Computed values

At the PET-OMat-S (machine-learned potential) level, CoNiZnSn [P4mm] ((001) plane strained biaxially by -1.2%) shows an elastic strain energy of 1.667 meV atom⁻¹ and a mean in-plane stress σ∥ (positive = tensile) of -1.539 GPa. According to MACE-MPA-0 (machine-learned potential), Ga₃SbN₄ [Cm] (remark: doubtful: the cell is unstable against strain in DFT) has a modulus of rigidity (Hill average) of 40.76 GPa, an E_VRH of 108.3 GPa, a νH of 0.328, a longitudinal acoustic velocity (polycrystalline average) of 5.163 km s⁻¹, a transverse sound velocity vt of the polycrystalline aggregate of 2.612 km s⁻¹ and a ΘD (elastic) of 366.6 K. According to PBEsol, Li₂TaNbO₆ [C2] has a V/N of 11.9 Å³/atom. At the PBE level, Sn₂GeSe₃ [P-3m1] (under biaxial strain of +3% in the (10-10) plane, other dimensions fixed) shows an elastic strain energy of 17.04 meV atom⁻¹ and a mean in-plane stress σ∥ (positive = tensile) of 3.219 GPa. According to PBEsol, NaMo₆Se₈ [R-3] (under 4 GPa pressure) has a mean density of states in a window of roughly ±0.4 eV centred on EF of 0.535 states/eV per atom. According to PBE+D3(BJ), WNbS2Se2 [P3m1] has a V/N of 19.3 Å³/atom. At the PBEsol level, Cs₂AgGaF₆ [Fm-3m] shows a lowest optical phonon frequency at Γ (imaginary shown as negative) of 73.11 cm⁻¹. At the PBEsol level, Ca₃ZnS₄ [Pm-3m] (remark: without LO-TO splitting) shows a highest phonon wavenumber at q = 0 (without LO–TO splitting) of 295 cm⁻¹.